DFT results

We ran PBEsol+DMFT on the (010) face of orthorhombic Hf6VZn5 in Cmmm, #65 (slab thickness = 6.9 Å) and found that its computed Eg is 0.00 eV. We ran HISS on the (001) face of orthorhombic Ca3InN3 in Cmcm, #63 (slab thickness = 5.0 Å) and found that its computed Eg is 1.68 eV. When a neutral H interstitial defect in rhombohedral Y2SnC in R-3m, #166 (28 atoms per supercell) is calculated with PBEsol, the DOS near EF (about ±0.4 eV) is 0.352 states/eV per atom. When Pb3Sn3S4Se2 in P-1 is calculated with rSCAN, the computed E_gap (HOMO-LUMO) is 0.060 eV. When Pt incorporated on the Pd sublattice in CsCl-type PdAl (substitution level 1/16) is calculated with r2SCAN, the DOS near EF (about ±0.4 eV) is 0.321 states/eV per atom. When monoclinic In2Al5GaTeSe3S4 in Cm, #8 is calculated with r2SCAN+D3(BJ), the volume per atom is 25.0 Å^3/atom. We ran r2SCAN on a (100) film of ScGeO (about 7 Å thick (on the ordered crystal's own axes), with Bi for the outermost Sc) and found that its DOS near EF (about ±0.2 eV) is 0.207 states/eV per atom. We ran HISS on tetragonal YZnGa5 in P4/mmm, #123 and found that its DOS near EF (about ±0.4 eV) is 0.282 states/eV per atom. We ran BEEF-vdW on Pd incorporated on the Pt sublattice (next to 12 Pt) in cubic Pt7Cu in Fm-3m, #225 (substitution level 1/28) and found that its DOS near EF (about ±0.4 eV) is 1.271 states/eV per atom. We ran HSE06 on trigonal BaMnP2Se8 in P-3, #147 (remark: doubtful) and found that its computed largest Eg near the Fermi energy is 0.489 eV. When monoclinic Sc5O2 in C2/c, #15 is calculated with r2SCAN, the heat of formation is -1.79 eV per atom. When trigonal TiVN in P3m1, #156 is calculated with optB86b-vdW, the computed Eg is 0.00 eV. We ran LDA on an isolated sheet of trigonal SnZnSSe in P3m1, #156 (1-layer-thick film) (remark: doubtful) and found that its IP is 5.82 eV. We ran HSE06 on S incorporated on the Te sublattice in rhombohedral LaTlSeTe in R3m, #160 (dopant: S, 14.3%) and found that its lattice constant a is 4.509 Å, its lattice parameter c is 23.68 Å, its ⟨dNN⟩ (dopant site, 6-fold coordination) is 3.243 Å and its change in cell volume per atom is -1.634 %. We ran PBE0-1/3 on O incorporated on the F sublattice in rhombohedral BaPbF6 in R-3m, #166 (dopant: O, 2.08%) and found that its computed largest Eg near the Fermi energy is 6.186 eV, its computed E_gap (HOMO-LUMO) is 6.186 eV, its net spin magnetisation per cell is 1 μB and its largest atomic spin magnetic moment is 0.916 μB. When Ag incorporated on the Au sublattice (next to 8 Au and 6 Mg) in monoclinic Mg2Au4Sn in C2/m, #12 (substitution level 1/24) is calculated with PBEsol, the ΔE_sub is 0.13 eV. When the (010) face of orthorhombic Fe4Co4PtNi in Amm2, #38 (slab thickness = 7.2 Å) is calculated with PBEsol, the computed Eg is 0.00 eV. When the (100) face of tetragonal CaCu9Cd2 in P4/mbm, #127 (slab thickness = 4.1 Å) is calculated with HISS, the DOS near EF (about ±0.2 eV) is 0.365 states/eV per atom. When the (001) face of orthorhombic Sc2SbSe in Pnma, #62 (slab thickness = 13.4 Å) is calculated with r2SCAN, the average nearest-neighbor distance ⟨dNN⟩ is 2.656 Å, the film thickness (nucleus to nucleus) is 12.45 Å and the separation of the closest pair of atoms is 2.465 Å. When LiMn3S4F2 in P-3m1 is calculated with rVV10, the DOS near EF (about ±0.4 eV) is 0.356 states/eV per atom, the spin polarisation near the Fermi level is 53.12 % and the largest atomic spin magnetic moment is 4.011 μB. When the (11-20) surface of In2Ga2AsSb3 in P3m1 (6.6 Å film) is calculated with HSE06, the conduction band minimum below the vacuum level is 4.18 eV. We ran r2SCAN on rhombohedral Nb3Mo3Si2 in R32, #155 and found that its DOS near EF (about ±0.4 eV) is 0.414 states/eV per atom. When a neutral Li interstitial defect in orthorhombic In2GaAl2As5 in Imm2, #44 (relative to the pure elements, supercell of 30 atoms) is calculated with HSE06 (remark: doubtful: it includes the strain energy of another functional's geometry), the energy of formation is 0.63 eV. We ran vdW-DF-C09 on Li incorporated on the Mn sublattice (next to 4 Co and 4 Mn) in cubic Mn2CoAl in F-43m, #216 (substitution level 1/16) (remark: doubtful: it includes the strain energy of another functional's geometry) and found that its ΔE_sub is -0.32 eV. When monoclinic Mg2Y2Rh4Sn3Si in Cm, #8 is calculated with r2SCAN, the heat of formation is -0.77 eV per atom. We ran LDA on CuAgHPS4 in P1 (remark: doubtful: it includes the strain energy of another functional's geometry) and found that its energy of mixing ΔE_mix (reference states: Ag2HPS4 and Cu2HPS4, both in space group P1) is -8.138 meV atom⁻¹. When the (100) face of tetragonal CeOsSi3 in I4mm, #107 (slab thickness = 6.2 Å) is calculated with r2SCAN, the surface energy γ is 1.58 J m-2. When orthorhombic HfSnS4 in Imma, #74 is calculated with PBEsol, the heat of formation is -0.95 eV per atom. When the (010) face of monoclinic PbCd2Se3 in C2/c, #15 (slab thickness = 12.3 Å) is calculated with PBEsol, the conduction band minimum below the vacuum level is 4.18 eV. We ran PBEsol+DMFT on Ge incorporated on the Al sublattice (next to 6 Al, 4 Co, 3 Ir and 1 Ni) in rhombohedral IrCo2NiAl4 in R-3m, #166 (substitution level 1/16) and found that its largest long-lived d-shell local moment in the paramagnetic state is 0.370 μB and its max. instantaneous d moment is 1.357 μB. We ran LDA on orthorhombic Sr2Ca2SiGe in Imma, #74 (remark: doubtful: the gap is so narrow that the bands may be inverted) and found that its hole effective mass (harmonic mean over directions) is 0.311 m0. When Ir incorporated on the Nb sublattice in hexagonal Nb3S4 in P63/m, #176 (substitution level 1/12) is calculated with r2SCAN+rVV10, the DOS near EF (about ±0.4 eV) is 0.385 states/eV per atom.